formula  case  theory  remark  result
loss of one Br atom from adsorbed SiBrCH3 to the surface, forming SiCH3* and Br*, on Si-terminated Mo5Si3(110)  -  optB88-vdW//rev-vdW-DF2  not checked against measurements  ΔrE for separately adsorbed species -0.46 eV
amorphous InGaZnO4  reaction In-O + HF → In-F + H-O of one molecule with one In-O bond, at one 2.1 Å bond picked for a low product, with the attacked In bonded to 5 O, and the leaving O to 2 In and 2 Zn at angles of 101°, 119° and 128° to the bond  PBE0-D3(BJ) on r2SCAN+rVV10 geometries  the same calculation in r2SCAN+rVV10 missed its lab check on reaction energies; a learned potential made the glass; the search is unsure in glasses with a metal; the molecule falls apart with no barrier; the attacked bond doesn't fully break  net reaction energy E_rxn (reference: molecule in vacuum and empty glass matrix, negative values favorable) -1.07 eV